{"formula": "orthorhombic Cu3Sn (001)/rhombohedral AlF3 (11-20)", "xc": "r²SCAN+rVV10", "remark": "this method failed a lab check: work of separation", "ideal work of separation (W_sep) [J m-2]": 0.20}
{"formula": "C49-TiSi2 on Si(001), with segregated Y", "xc": "r2SCAN", "energy per unit interface area [J m-2]": 1.13}
{"formula": "chalcopyrite-type ZnSnSb2 (100)/tetragonal AlGaAs2 (001) [zincblende (100)]", "xc": "r²SCAN+rVV10", "ideal work of separation (W_sep) [J m-2]": 0.68, "shortest interatomic distance across the interface [Å]": 2.49, "interfacial dipole [eV]": 0.35}
{"formula": "F-43m CuCl(110) on I-42d CuAlS2(110)", "xc": "r²SCAN+rVV10", "remark": "this method missed its lab check", "valence band offset (CuCl relative to CuAlS2) [eV]": 0.29, "conduction band offset (CuCl relative to CuAlS2) [eV]": -1.06}
{"formula": "monoclinic La2Si2O7 (001) on a trigonal CaZn2P2 (0001) substrate", "xc": "r²SCAN+rVV10 with HSE06 band edges", "valence band offset (La2Si2O7 relative to CaZn2P2) [eV]": -3.40, "conduction band offset (La2Si2O7 relative to CaZn2P2) [eV]": 2.05}
{"formula": "cubic Ir (111)/cubic CdS (111)A Schottky contact", "xc": "r²SCAN+rVV10 with HSE06 band edges", "remark": "this method failed a lab check: a barrier's change between two metals on one substrate", "barrier height ΦBn [eV]": 1.10, "barrier height ΦBp [eV]": 1.01}
{"formula": "hexagonal InN (10-10)/rhombohedral NiCl2 (0001)", "xc": "r²SCAN+rVV10", "ideal work of separation (W_sep) [J m-2]": 0.40, "shortest interatomic distance across the interface [Å]": 3.05, "interfacial dipole [eV]": 0.10}
{"formula": "pyrite CoS2 (100)/zinc-blende BN (100) Schottky contact", "xc": "r²SCAN+rVV10 with HSE06 band edges", "remark": "this method failed a lab check: a barrier's change between two metals on one substrate", "barrier height ΦBn [eV]": 4.34, "barrier height ΦBp [eV]": 1.45}
{"formula": "body-centered cubic V (110)/α-Zn2SiO4 (11-20) Schottky contact", "xc": "r²SCAN+rVV10 with HSE06 band edges", "remark": "this method failed a lab check: a barrier's change between two metals on one substrate", "barrier height ΦBn [eV]": 1.52, "barrier height ΦBp [eV]": 3.33}
{"formula": "rhombohedral Al2O3 (01-12)/hexagonal BaNiO3 (11-20)", "xc": "r²SCAN+rVV10", "ideal work of separation (W_sep) [J m-2]": 1.36, "shortest interatomic distance across the interface [Å]": 1.87, "interfacial dipole [eV]": 1.10}
{"formula": "NiSi2/Si (001) Schottky junction, with interfacial W", "xc": "r2SCAN", "energy per unit interface area [J m-2]": 0.84}
{"formula": "413 MAX phase AlTi4N3 (0001)/cubic ZnTe (100)", "xc": "r²SCAN+rVV10", "shortest interatomic distance across the interface [Å]": 2.60, "interfacial dipole [eV]": 1.07}
{"formula": "InSe (0001) [P63/mmc] on a trigonal Pr2O2Se (0001) substrate", "xc": "r²SCAN+rVV10 with HSE06 band edges", "remark": "4f levels left out", "valence band offset (InSe relative to Pr2O2Se) [eV]": -1.06, "conduction band offset (InSe relative to Pr2O2Se) [eV]": -2.94}
{"formula": "Au (001)/KBr (001) stack", "xc": "r²SCAN+rVV10 with HSE06 band edges", "barrier height ΦBn [eV]": 2.93}
{"formula": "largely disordered Ca3Mo–HfSiO4 interface, with 7 O/nm² at the interface", "xc": "r2SCAN", "remark": "a learned potential made the glass; this method failed its lab check", "effective work function (EWF) [eV]": 3.470}
{"formula": "cubic HfO2 (111)/single-layer MoS2", "xc": "r²SCAN+rVV10", "remark": "this method missed its lab check", "bulk static εzz of the film material (z along the film normal)": 31.9, "bulk high-frequency dielectric constant of the film material along the film normal": 4.93}
{"formula": "body-centered cubic Ta (100)/trigonal SiO2 (01-11)", "xc": "r²SCAN+rVV10", "shortest interatomic distance across the interface [Å]": 2.16}
{"formula": "Ho/ZnS (110) Schottky junction", "xc": "r²SCAN with HSE06 band edges", "remark": "this method failed a lab check: a barrier's change between two contacts on one III–V crystal; this method failed a lab check: a barrier's change between two nitrides or other such compounds on Si or Ge; 4f levels left out", "barrier height ΦBn [eV]": 0.79, "barrier height ΦBp [eV]": 2.57}
{"formula": "Ni2P on 6H-SiC(000-1)", "xc": "r2SCAN", "energy per unit interface area [J m-2]": 1.42}
{"formula": "cubic Ca (100)/SnSe (010) [Cmcm] Schottky contact", "xc": "r²SCAN+rVV10 with HSE06 band edges", "remark": "this method failed a lab check: a barrier's change between two metals on one substrate", "barrier height ΦBn [eV]": -0.20, "barrier height ΦBp [eV]": 0.69}
{"formula": "Ga0.9B0.1O1.5–4H-SiC interface", "xc": "dielectric-dependent PBE0", "remark": "a learned potential made the glass", "calculated gate dielectric bandgap [eV]": 5.128}
{"formula": "LaGa2/InAlP2 (110) Schottky junction", "xc": "r2SCAN", "energy per unit interface area [J m-2]": 0.26}
{"formula": "Nb4N5/Ge (110) Schottky junction", "xc": "r2SCAN", "energy per unit interface area [J m-2]": 1.70}
{"formula": "Si0.7Tm0.3O1.85–GaN interface", "xc": "dielectric-dependent PBE0", "remark": "a learned potential made the glass; 4f levels left out", "calculated gate dielectric bandgap [eV]": 8.117}